Calculated properties

According to PBEsol, Cu2CaGeTe4 [I-42m] (remark: doubtful: differences from other cells or methods may come from unequal k-meshes, smearings or other settings; without LO-TO splitting) has a highest Γ-point phonon frequency of 223 1/cm.
According to r2SCAN, InAlGe₂ [P4/mmm, tetragonal] (remark: without LO-TO splitting) has a highest Γ-point phonon frequency of 206 1/cm.